First-principles data

We ran rev-vdW-DF2 on the surface reaction N₂O_ads → NO_ads + N_ads on Ru(0001) with 4.9 × 10¹⁴ cm⁻² of preadsorbed C₂H₅ (1.02 nm² cell) (remark: this method missed its lab check on clean surfaces' barriers; the layer has a lower arrangement that the search missed; the layer rearranges into a higher form than its reference, and a lower one may exist; the search may have missed a lower arrangement of the layer) and found that its activation energy (Ea) relative to the adsorbed reactant state is 0.12 eV, its reverse Ea relative to isolated adsorbed products is 2.30 eV and its ΔΔE_TS (covered − clean, each vs. gas phase) is 0.04 eV.
When the reaction C6H6* → cyclo[CCHCHCHCHCH]* + H* on Si/Ti-terminated C54-TiSi2(131) (axes a < b < c) is calculated with rev-vdW-DF2 (remark: this method missed its lab check), the activation energy (Ea) relative to the adsorbed reactant state is 1.37 eV and the Ea,app (from the gas-phase reactant) is -0.09 eV.